First-principles data

Compound; System; Method; Remark; Result
N on Si's site near the interface of pseudomorphic Si0.75Ge0.25 on Si(001); 0.3 angstroms inside the Si0.75Ge0.25 from interface 1, at a site with 1 Ge and 3 Si bonds; r2SCAN meta-GGA; "one site in one model; one charge is only metastable; the same calculation in HSE06 missed its lab check"; ε(+1/0) − E_VBM, Si0.75Ge0.25 -0.18 eV
Sn on Si's site near the interface of SiO2 on Si0.75Ge0.25(001) strained to Si; 4-coordinated site (all O) in amorphous SiO2, 1.1 Å away from interface 1; HISS; "one site in one model; a metastable level in HSE06; the same calculation in HSE06 missed its lab check"; ε(-1/-2) − E_VBM, Si0.75Ge0.25 1.00 eV